Computed values

| crystal | space group | case | experiment | theory | remark | room-temperature resistivity [μΩ cm] |
|---|---|---|---|---|---|---|
| RuRh2Al4 | Cmmm | - | - | PBEsol | - | 16.1 |
| PtLi2In | P4/mmm | on the lattice of PtAu2In | - | PBEsol | - | 14.7 |
| tetragonal PdRhTa$_2$ | P4/mmm | - | - | r2SCAN | - | 20.6 |
| Ti3TaAl2C2 | P3m1 | - | - | r2SCAN | - | 20.4 |
| cubic Zn$_2$NiRh | Fm-3m | - | - | PBEsol | - | 4.2 |
| CaScTaCu2 | I-4m2 | - | - | PBEsol | - | 155.7 |
| Cu2SbTe | Amm2 | - | - | PBEsol | - | 17.8 |
| BaAg2GaSn | Imm2 | - | - | PBEsol | - | 50.9 |
| Hf3ZrC2N2 | P4mm | on the lattice of Hf3TiC2N2 | - | r2SCAN | - | 11.5 |
| monoclinic WTaC | Cm | - | - | r2SCAN | - | 37.4 |
| tetragonal Ru$_2$NbV$_3$ | P4/mmm | - | - | r2SCAN | - | 47.0 |
| hexagonal Mo$_3$Nb$_2$N$_5$ | P-6m2 | on the lattice of W2Mo3N5 | - | PBEsol | - | 46.4 |
| tetragonal Rh$_3$Ru | I4/mmm | - | - | r2SCAN | - | 7.9 |
| alpha-Zr | - | - | resistivity = 41 μΩ cm (α, hcp, 298 K) | PBEsol | - | 50.2 |
| trigonal ZrLa$_2$N$_3$ | P-3m1 | - | - | PBEsol | - | 22.8 |
| orthorhombic SnAlV$_6$ | Amm2 | - | - | PBEsol | doubtful | 139.5 |
| Ni2Ge | Pmmn | - | - | r2SCAN | - | 14.1 |
| orthorhombic PdY$_2$Si | Amm2 | - | - | r2SCAN | - | 48.7 |
| tetragonal Ag$_3$Y$_2$ | I4/mmm | - | - | PBEsol | - | 24.9 |
| Ta2WCN2 | Pm | on the lattice of Ta2NbCN2 | - | PBEsol | - | 18.2 |
| tetragonal In$_2$HfTi$_3$ | P4/mmm | - | - | r2SCAN | - | 28.9 |
| cubic Ir$_7$Nb | Fm-3m | - | - | PBEsol | - | 9.9 |
| tetragonal AuNiHf$_2$ | P4mm | on the lattice of Ti2NiAu | - | r2SCAN | - | 13.3 |
| CaLu2AlO | P4/mmm | - | - | PBEsol | - | 28.1 |
| tetragonal Ir$_6$WTa | P4/mmm | - | - | PBEsol | - | 10.1 |
| VMoGe4 | Cmmm | - | - | PBEsol | - | 19.1 |
| tetragonal Al$_3$Ir$_4$W | P4/mmm | on the lattice of WCu4Al3 | - | PBEsol | - | 5.8 |
| rhombohedral Au$_2$MgBa | R-3m | - | - | PBEsol | - | 16.6 |
| trigonal Y$_2$Cu$_2$GeSn | P3m1 | - | - | r2SCAN | doubtful | 32.8 |
| trigonal Zn$_2$LuSrSi$_2$ | P-3m1 | on the lattice of SrLaZn2Si2 | - | r2SCAN | - | 67.7 |
| rhombohedral Mo$_3$Ta$_4$ | R-3m | - | - | PBEsol | - | 8.2 |
| tetragonal ZrSc$_2$MgO | P4/mmm | - | - | PBEsol | - | 25.5 |